| formula | space group | functional | remark | ΔHf [eV/atom] |
|---|---|---|---|---|
| C₄H₄Br₂ | No. 2 | r2SCAN+D4 | doubtful: it includes the strain energy of another functional's geometry | -0.01 |